orthorhombic CrRuP (Pnma, orthorhombic), at 5 gigapascals by MACE-MPA-0 (machine-learned potential) (remark: doubtful: it relaxed to a cell whose proportions differ from the given one's by over 8%) -> mean atomic volume 12.4 Å³/atom